{"formula": "MgZn4O5", "sg": "P3m1", "xc": "a photodiode's simulation (drift-diffusion, with HSE06's gap and AMSET on r2SCAN's bands)", "photodiode bandwidth [GHz]": 8.46, "bandwidth-efficiency product [GHz]": 8.46, "saturation current density [A/cm²]": 386.7, "quantum efficiency at 355 nm [%]": 100}